Calculated properties

compound  space group  system  theory  remark  result
α-PdCl2, (110) surface  -  top Pd atom (originally bonded to 4 Cl) carrying 2 Me2amd (the surface has 2 Cl fewer; Me2amd = N,N'-dimethylacetamidinate), 1.55 nm² surface cell  r2SCAN+rVV10  -  atomic charge of Pd from Bader analysis 0.75 e; total ligand charge by Bader partitioning -0.38 e; outward relaxation of the Pd atom 1.67 angstrom; minimum bond length of the Pd atom to the surface 2.32 angstrom; remaining back-bond count of the Pd atom to the surface 2
LiNbO3-type LiTaO3  -  Ta-site Mn  HSE  -  closest manganese–oxygen distance, charge state -1 1.86 angstrom; Δr(Mn) from the lattice site, q = -1 0.03 angstrom; closest manganese–oxygen distance, charge state -2 1.91 angstrom; Δr(Mn) from the lattice site, q = -2 0.04 angstrom; closest manganese–oxygen distance, charge state -3 2.07 angstrom; Δr(Mn) from the lattice site, q = -3 0.01 angstrom
non-crystalline In–Ga–Zn oxide with [In]:[Ga]:[Zn] = 1:4:1  -  In atom (neighbours O at 2.04, 2.10, 2.11, 2.12 and 2.22 Å; nearest metal Ga at 3.09 Å), non-defective cell, melt-quench realization 3  HSE06 ΔSCF on r2SCAN geometries  not checked against measurements; a learned potential made the glass  EB(In 3d) − ⟨EB(In 3d, defect-free film)⟩ -0.02 eV
InGaZnO4 in the amorphous phase  -  O atom (bonded to 1 In, 1 Ga and 2 Zn; 2.63 Å from the defect) at an O vacancy with one H 3.5 Å away (charge -1; as H on metal; the missing O was bonded to 3 In and 1 Zn; the metals nearest to the vacant site are Zn at 1.5 Å, Zn at 1.7 Å, Zn at 1.8 Å, Zn at 2.4 Å and Zn at 3.2 Å)  r²SCAN  such values missed their lab check; a learned potential made the glass; metals trap two of the electrons, and in HSE06 such forms are almost never as stable as charge +1; includes a lasting rearrangement of the glass  electric quadrupole coupling constant C_Q of the O-17 nucleus -3.80 MHz; quadrupolar asymmetry parameter ηQ 0.65
the reactant complex of the gas-phase protolysis Nb(CH3)3Cl2 + N2H4 → Nb(NH2NH)(CH3)3Cl + HCl  -  singlet  ωB97X-D3(BJ)  -  length of the Nb–Cl bond that is cleaved in the reaction 2.47 angstrom; Mayer bond order (MBO) of the Nb–Cl bond cleaved during the reaction 0.84; length of the H–N bond that is cleaved in the reaction 1.01 angstrom; Mayer bond order (MBO) of the H–N bond cleaved during the reaction 0.93; d(Nb–N) for the bond formed by the reaction 2.30 angstrom; Mayer bond order of the Nb–N bond formed in the reaction 0.73
reaction Cu(hfac)(vtms)* → Cu(CF3C(O)CC(CF3)O)(vtms)* + H* on Al-terminated θ-CuAl2(001) precovered with 15.9 Al per nm²  -  1.83 nm² cell, hfac: hexafluoroacetylacetonate, vtms: vinyltrimethylsilane, SiC5H12  rev-vdW-DF2  this method missed its lab check on clean surfaces' barriers; the barrier may be far too high, as the path may not begin at the reactant's lowest pose  apparent activation barrier, referenced to the gas-phase reactant -0.50 eV
gaseous GeMe3(dmp)  -  name: (3-dimethylaminopropyl)trimethylgermane  G0W0@ωB97X-D3(BJ)//ωB97X-D3(BJ)  -  EB of occupied level 1 (numbered from the HOMO, degenerate levels grouped) 8.5 eV; EB of occupied level 2 (numbered from the HOMO, degenerate levels grouped) 9.7 eV; EB of occupied level 3 (numbered from the HOMO, degenerate levels grouped) 10.2 eV; EB of occupied level 4 (numbered from the HOMO, degenerate levels grouped) 11.8 eV; EB of occupied level 5 (numbered from the HOMO, degenerate levels grouped) 12.3 eV; EB of occupied level 6 (numbered from the HOMO, degenerate levels grouped) 13.1 eV
amorphous In-Zn oxide (In:Zn = 2:1)  -  Zn atom (bonded to 4 O at 1.92 to 2.10 Å), defect-free, quenched sample 5  r²SCAN  such values missed their lab check; a learned potential made the glass  ⁶⁷Zn NQCC (C_Q) 22.2 MHz; quadrupolar asymmetry parameter ηQ 0.85
F-modified TiN(100) (8.4 F nm⁻² added to the bare surface)  -  recoil ejection of TiF from the surface, single 10.97 eV recoil event, entire TiF fragment knocked perpendicularly away from the surface, initially held by 5 Ti–N bonds with its Ti atom 1.77 Å lower than the highest atom, lateral cell area 0.71 nm², 0 K  r2SCAN molecular dynamics  -  restoring force on the TiF group at t = 85.65 fs 1.55 eV/Å; restoring force on the TiF group at t = 102.09 fs 1.83 eV/Å; restoring force on the TiF group at t = 121.74 fs 1.09 eV/Å; restoring force on the TiF group at t = 144.2 fs 0.49 eV/Å; restoring force on the TiF group at t = 169.46 fs 0.38 eV/Å
one F atom replacing one O atom in amorphous In-Ga oxide (In:Ga atomic ratio 1:2)  -  site-averaged (n = 3), defect anion environment 2 In + 1 Ga, EF at the conduction band minimum, reference states ½F2 and ½O2  HSE  a learned potential made the glass; not checked against measurements; some sites trap no further electrons  formation energy of the defect in the +1 charge state -0.59 eV
H_i in a-Sn-Zn-O (Sn:Zn = 1:1)  -  total charge -1, hydroxyl O with neighbours Sn (2.09 Å) and Zn (2.10 Å), 2.63 Å between H and the next O  r²SCAN  a learned potential made the glass; this method's wavenumbers just missed their lab check  harmonic O–H stretch wavenumber 3377 cm⁻¹; interatomic distance of the O–H bond 0.979 angstrom; H Bader charge 0.51 e
ScAl  Pm-3m  Al-site Mg  PBEsol on r2SCAN geometries  not checked against measurements  defect formation energy of dissolved Mg, chemical potentials fixed by bulk Mg and bulk Al 0.59 eV
CH3OH* → CH2OH* + H* on Ru(10-15) precovered with 0.6 cymene nm⁻²  -  1.69 nm² cell, cymene: p-cymene  optB88-vdW//rev-vdW-DF2  not checked against measurements; the search may have missed a lower arrangement of the layer  surface reaction energy ΔE, each adsorbate in its own cell -0.51 eV
RuAl(110) with 4.0 F per nm² on its terrace  -  etch step *RuF3 + *F → RuF4(g) (the Ru is an adatom, and takes F from the terrace), 1.00 nm² cell  RPBE//r2SCAN+rVV10  not checked against measurements; its electronic state is in doubt; r2SCAN+rVV10's magnetism here may be an artefact; the open-shell product is less sure  energy change of reaction through to fully separated products 3.98 eV; product desorption energy 2.83 eV
clean Pt(111)  -  surface Pt atom (bonded to H and 9 Pt; level with the adsorbate-free surface's top heavy atom; one of 3 alike) beside reacted SiHCl3 (split into Cl3Si (on Pt) and H (on Pt)), surface coverage 0.94 nm⁻²  PBEsol ΔSCF on r2SCAN+rVV10 geometries  its lab check passed, but had no case like this; other products may be lower  Pt 4f7/2 core-level binding energy relative to EF (calibrated against one experimental peak) 70.81 eV; Pt 4f7/2 BE shift from the substrate signal -0.25 eV
Ta(CH3)2(NH)Cl* → Ta(CH3)2Cl* + NH* on TaN(10-11) (ε phase, N-term.)  -  -  r2SCAN+rVV10//rev-vdW-DF2  the same calculation in rev-vdW-DF2 missed its lab check  activation energy (Ea) relative to the adsorbed reactant state 0.81 eV
clean Co(0001)  -  reaction OH* → O* + H* (ligand's decomposition on a metal; following H2O → OH* + H), 0.84 nm² surface cell  RPBE//r2SCAN+rVV10  not checked against measurements  reaction energy (negative = exothermic) -0.06 eV
HfZrO4  Pc  Hf-site W next to the H interstitial, N↑ − N↓ equivalent to 1 μB at q = -2 and 0 μB at q = -3, higher-lying local minimum at q = -3  HISS + one-dimensional multiphonon theory with HSE06 coupling  such values missed their lab check badly, and real capture can be far faster  electron trapping cross-section at 300 K, direct multiphonon mechanism, trap charge -2 before capture 2.2e-19 cm²
gas-phase abstraction ScCp2Cl + SiH3 → ScCp2 + SiH3Cl  -  -  r2SCAN-D4//ωB97X-D3(BJ)  the same calculation in ωB97M-V missed its lab check on activation energies; the saddle lies below the separated products  activation enthalpy at 298 K relative to the separated reactants on the doublet surface -27.9 kJ mol⁻¹
elementary step Al(CH3)2* → Al(CH3)* + CH3* over the Al/Co termination of CoAl(110) after deposition of 14.3 Al atoms per nm²  -  surface cell area 0.91 nm²  harmonic transition-state theory on RPBE//rev-vdW-DF2  an adsorbed state may be short-lived; no saddle, as the path falls straight to the products  log10(k1/s⁻¹), forward step, T = 200 °C 12.3; log10(k1/s⁻¹), forward step, T = 300 °C 12.3; log10(k1/s⁻¹), forward step, T = 400 °C 12.2
gaseous Mn(NH2)(CO)3  -  name: amidotricarbonylmanganese  G0W0@ωB97X-D3(BJ)//ωB97X-D3(BJ)  not checked against measurements  EB of occupied level 7 (numbered from the HOMO, degenerate levels grouped) 15.6 eV; EB of occupied level 8 (numbered from the HOMO, degenerate levels grouped) 16.0 eV; EB of occupied level 9 (numbered from the HOMO, degenerate levels grouped) 16.2 eV; EB of occupied level 10 (numbered from the HOMO, degenerate levels grouped) 16.6 eV; EB of occupied level 11 (numbered from the HOMO, degenerate levels grouped) 18.8 eV; EB of occupied level 12 (numbered from the HOMO, degenerate levels grouped) 19.4 eV
cubic In2O3  -  H interstitial next to interstitial O, N↑ − N↓ equivalent to 1 μB at q = +2 and 0 μB at q = +1, higher-lying local minimum at q = +2  HISS  the pair isn't bound at some charges; from an extrapolated curve; such values missed their lab check  lattice relaxation energy in charge state +2, starting from the relaxed structure of charge state +1 1.45 eV; SHR in charge state +2, from the geometry of charge state +1 39
amorphous In-Ga-Zn oxide (In:Ga:Zn = 10:1:1)  -  O atom (neighbours Zn at 1.96 Å (which has 4 O), In at 2.15 Å (5 O), In at 2.27 Å (6 O), In at 2.33 Å (6 O); 2.14 Å from the defect) at an O vacancy (charge +2; the missing O was bonded to 2 In and 2 Zn; nearest metals Zn at 2.2 Å, In at 2.3 Å, In at 2.5 Å, Zn at 2.5 Å and In at 3.4 Å), 1 eV broadening, energy scale calibrated to ZnO's measured peak  r2SCAN with a full core hole  not checked against measurements; a learned potential made the glass  σ_peak (O K-edge absorption, 1st of 4 peaks) 0.82 Mb; O K-edge XANES peak height (absolute cross section, 2nd of 4 peaks) 0.73 Mb; σ_abs at the 3rd of 4 O K-edge peaks 0.76 Mb; peak absorption cross section σ_peak at the oxygen K edge (4th peak out of 4) 0.72 Mb
A-type La2O3  -  O-site F next to an O vacancy defect, charge-state-specific ground-state geometry  DD-r2SCAN  the spin is unsure; not checked against measurements  relaxation volume for q = -3, EF at the VBM 12.9 Å3; relaxation volume for q = -3, EF at the CBM 11.5 Å3
an extra O atom in amorphous W64B20N16  -  mean over cells  r2SCAN on a learned potential's geometries  a learned potential made the glass; too high, as those sites weren't relaxed in DFT  median site energy of the other sites relative to the most stable site 2.44 eV
cyclo[C(CH2)CCCHCH(O)]_ads → cyclo[C(CH)CCCHCH(O)]_ads + H_ads at the iridium (100) surface  -  -  harmonic transition-state theory on RPBE//rev-vdW-DF2  -  log10(k1/s⁻¹), forward step, T = 200 °C 3.6; log10(k1/s⁻¹), forward step, T = 300 °C 5.3; log10(k1/s⁻¹), forward step, T = 400 °C 6.5; log10 of the reverse rate constant in s⁻¹ at 300 °C, per site at unit coverages 7.8
GaN  P63mc  Ge substituting for Ga at an a-type threading edge dislocation (TED), Burgers vector 1/3⟨11-20⟩, line along [0001], glide plane (1-100), core structure: 8 ring, one defect per 10.4 Å of line  HSE06 on r2SCAN geometries  the same calculation in r2SCAN missed its lab check in Si; the clean core has a lower form, which was corrected for  binding energy to the dislocation in charge state +1 (positive = attractive) 0.53 eV
non-crystalline In–Ga–Zn oxide with [In]:[Ga]:[Zn] = 2:1:2  -  metal atom (of those within 4 Å) whose 1s level changes most at an O vacancy (charge +2)  HSE06 ΔSCF on r2SCAN geometries  not checked against measurements; a learned potential made the glass; without the cell's charged background, about 0.2 eV higher per unit of positive charge; some sites include a lasting rearrangement of the glass  mean Zn 2p core-level binding-energy shift over the 3 sites bonded to 3 O (relative to the Zn mean in the defect-free film) 1.00 eV; mean Zn 2p core-level binding-energy shift over the 9 sites bonded to 4 O (relative to the Zn mean in the defect-free film) 0.12 eV
monoclinic As2Se3  -  As-site Sc, 4e site, 3-fold Se coordination, ⟨d⟩ = 2.42 Å  HSE  this charge state isn't settled  closest scandium–selenium distance, charge state -2 2.62 angstrom; Δr(Sc) from the lattice site, q = -2 0.63 angstrom
zinc-blende SiGe  -  Si-site C next to a Ge vacancy defect, ordered alloy, total magnetic moment 0 μB for q = 0 and 1 μB for q = -1  HISS  the same atoms are lower as another defect; the spin is unsure; may be a broken-symmetry spin state; this method missed its lab check  (0/-1) level relative to the valence band maximum 0.78 eV; (0/-1) level's depth below the conduction band minimum 0.57 eV
α-Al2O3  R-3c  Al-site Mg next to an O vacancy defect, N↑ − N↓ equivalent to 1 μB at q = 0 and 0 μB at q = -1  HISS + one-dimensional multiphonon theory with HSE06 coupling  such values missed their lab check badly, and real capture can be far faster  electron trapping cross-section at 300 K, direct multiphonon mechanism, trap charge 0 before capture 9.2e-21 cm²
amorphous HfO2 film between (111)-oriented platinum electrodes  -  Pt atom (bonded to 1 O at 2.02 Å and 9 Pt at 2.62 to 3.04 Å; bonded to the added O; 2.3 Å into the electrode from the electrode's outer plane) at interstitial O (2.9 Å into the electrode from the electrode's outer plane) in a stack  LAK ΔSCF on r2SCAN geometries  atoms' shifts narrowly missed their lab check; one small model of the interface; the stack has a lower, rebuilt form; includes a wider rearrangement of the stack  Pt 4f core-level shift relative to the same atom in the defect-free structure 0.57 eV